Computed values

AgCu₇ [Fm3̄m] was studied in r2SCAN, where its energy of formation equals 0.07 eV/atom.
Within PBEsol, Ga₅N₃PSb [R3m] is found to have an energy of formation of -0.19 eV/atom.
BaGe₂Mg₂ [I4/mmm] was studied in PET-OMat-S (machine-learned potential), where its energy of formation equals -0.48 eV/atom.
Within PBEsol+D3(BJ), GeH₃Na [P2₁/m] (remark: doubtful: it includes the strain energy of another functional's geometry) is found to have an energy of formation of -0.06 eV/atom.
Cd₃O₂S₂Zn [C2] was studied in r²SCAN+D3(BJ), where its energy of formation equals -1.06 eV/atom.
GeMg₃Te₄ [I4̄2m] was studied in TM, where its energy of formation equals -0.53 eV/atom.
Within r2SCAN, Al₄As₈Ga₃In [R3m] is found to have an energy of formation of -0.52 eV/atom.
Within PBEsol, CGe₂Si₆Sn [Cm] is found to have an energy of formation of 0.19 eV/atom.
Within PET-OMAD-S (machine-learned potential), CHfNNb [P4/mmm] is found to have an energy of formation of -1.27 eV/atom.
SiTi₃Zn₂ [P4/mmm] was studied in r2SCAN, where its energy of formation equals -0.34 eV/atom.
Within RPA@r²SCAN, AlFHgS [P3m1] is found to have an energy of formation of -1.66 eV/atom.
MoP [Pnma] was studied in PBEsol, where its energy of formation equals -0.67 eV/atom.
CN₂Ta₂Ti [Ama2] was studied in r2SCAN, where its energy of formation equals -1.06 eV/atom.
Within BEEF-vdW, AsBiCaSrZn [Cmc2₁] is found to have an energy of formation of -0.84 eV/atom.
AgGaZn₅ [P4/mmm] was studied in PBEsol, where its energy of formation equals 0.08 eV/atom.
MoSnTe₄ [Pmmn] was studied in HSE06 (remark: doubtful: it includes the strain energy of another functional's geometry), where its energy of formation equals -0.01 eV/atom.
Ba₂I₆NaTl [R3] was studied in r²SCAN+D4, where its energy of formation equals -1.85 eV/atom.
ordered Pd₄Sn₀.₅Ge₀.₅ [C2/m] was studied in MACE-MPA-0 (machine-learned potential), where its energy of formation equals -0.29 eV/atom.
ordered InAs₀.₂₅Sb₀.₇₅ [R3m] was studied in PET-OMAD-S (machine-learned potential), where its energy of formation equals -0.09 eV/atom.
Within r²SCAN+SOC, La4Ga2Pb3Ge3 [C2] (remark: doubtful: it includes the strain energy of another functional's geometry) is found to have an energy of formation of -0.64 eV/atom.
Within LDA, AlFeMnPt [F4̄3m] is found to have an energy of formation of -0.40 eV/atom.
GaInN₂Ti₆ [Fm3̄m] was studied in LAK, where its energy of formation equals -0.90 eV/atom.
Cs₂H₄KRb [Cmmm] was studied in r2SCAN, where its energy of formation equals -0.24 eV/atom.
Within HSE06+D3(BJ), InGa2TeSe2 [P3m1] is found to have an energy of formation of -0.53 eV/atom.
Sr2CdO3 [Imm2] was studied in AM05 (remark: doubtful: it includes the strain energy of another functional's geometry), where its energy of formation equals -2.11 eV/atom.
NbO₆Ta₂W [R3] was studied in TM, where its energy of formation equals -1.99 eV/atom.
Within PBEsol, CaF₆KY [P6̄] is found to have an energy of formation of -3.79 eV/atom.
Within HSE06, Li9NTe3 [Pm-3m] is found to have an energy of formation of -0.92 eV/atom.
CdK₂MgP₂ [P4̄m2] was studied in PET-OMAD-S (machine-learned potential), where its energy of formation equals -0.52 eV/atom.
AuTa [P4/nmm] (4 + 4 superlattice) was studied in PBEsol, where its energy of formation equals -0.09 eV/atom.
Within PBEsol, BaCuFSe [P4/nmm] is found to have an energy of formation of -2.04 eV/atom.
Within PBEsol, Mg₂SSe₄TeZn₄ [C2/m] is found to have an energy of formation of -0.63 eV/atom.